First-principles data

* LiSbTe2 (space group R-3m): r2SCAN+rVV10 E_form -0.50 eV per atom
* Zr3Pt (space group Pm-3n): LDA E_form -0.60 eV per atom
* Y5Pt3 (space group P4/ncc): r2SCAN E_form -1.09 eV per atom
* Th2Au2Cd (space group P4/mbm): r2SCAN E_form -0.64 eV per atom